- a 5-atom Au cluster on α-cristobalite SiO2(101) with 2.4 OSiMe3 and 2.4 OH per nm², lowest form found, unreacted with the surface: rev-vdW-DF2 (remark: the same calculation in r2SCAN+rVV10 missed its lab check; may include a change of the surface itself; an atom lies within the surface; a cluster changed between flat and heaped in this method; the flat form isn't level) island binding energy per atom with respect to well-separated adatoms (> 0 if bound) 1.47 eV, energy cost of splitting off one atom as an isolated adatom 1.35 eV, energy per atom relative to the bulk metal 1.44 eV, Eb/n relative to isolated gas-phase atoms (positive = bound) 1.93 eV, fragmentation energy into adsorbed clusters of 3 and 2 atoms 1.08 eV